Calculated properties

| Compound | Symmetry | Case | Method | Result |
|---|---|---|---|---|
| Au6Ge2Sb | C2/m | Sb-121 Moessbauer spectrometry | DFT (r2SCAN) | isomer shift against InSb (Sb) -2.26 mm/s; quadrupole coupling (Sb) 3.60 mm/s; field gradient Vzz (Sb) -8.21 ×10²¹ V/m²; field gradient's asymmetry (Sb) 0.14 |
| HoTl3Sb2S6 | C2/m | Sb-121 Moessbauer spectrometry | r2SCAN+rVV10 | isomer shift against InSb (Sb) -8.54 mm/s; quadrupole coupling (Sb) 0.34 mm/s; field gradient Vzz (Sb) -0.78 ×10²¹ V/m²; field gradient's asymmetry (Sb) 0.11 |
| AuCa2Sb | Fm-3m | Sb-121 Moessbauer spectrometry | r2SCAN+rVV10 | isomer shift against InSb (Sb) 0.75 mm/s; quadrupole coupling (Sb) 0.00 mm/s |
| Sn3Au4Sr2Sb | P-4m2 | Sb-121 Moessbauer spectrometry | DFT (r2SCAN) | isomer shift against InSb (Sb) -1.89 mm/s; quadrupole coupling (Sb) 5.17 mm/s; field gradient Vzz (Sb) -11.8 ×10²¹ V/m²; field gradient's asymmetry (Sb) 0.00 |
| LaIn2Sb | P4/mmm | 121Sb Mössbauer spectrum | r2SCAN+rVV10 | isomer shift against InSb (Sb) -0.92 mm/s; quadrupole coupling (Sb) -9.99 mm/s; field gradient Vzz (Sb) 22.8 ×10²¹ V/m²; field gradient's asymmetry (Sb) 0.00 |
| Ba2ZnSb2 | Ibam | 121Sb Mössbauer spectrum | r2SCAN+rVV10 | isomer shift against InSb (Sb) 1.03 mm/s; quadrupole coupling (Sb) 6.52 mm/s; field gradient Vzz (Sb) -14.9 ×10²¹ V/m²; field gradient's asymmetry (Sb) 0.13 |
| La2CuSbS5 | Cmc21 | 121Sb Mössbauer spectrum | DFT (r2SCAN) | isomer shift against InSb (Sb) -8.09 mm/s; quadrupole coupling (Sb) -2.13 mm/s; field gradient Vzz (Sb) 4.85 ×10²¹ V/m²; field gradient's asymmetry (Sb) 0.57 |
| Cs3InSb2 | Ibam | 121Sb Mössbauer spectrum | r2SCAN+rVV10 | isomer shift against InSb (Sb) 0.34 mm/s; quadrupole coupling (Sb) 11.52 mm/s; field gradient Vzz (Sb) -26.3 ×10²¹ V/m²; field gradient's asymmetry (Sb) 0.20 |